When a 2D sheet of 1T-PtSSe (number of layers: 3) is calculated with DFT (PBE) (remark: doubtful), the E_vac − EF is 5.6 eV.
When the (112̄0) surface of Si₃CGe₂ (space group P3m1, no. 156) (thickness t = 5.4 Å) is calculated with DFT-LDA, the E_vac − EF is 5.0 eV.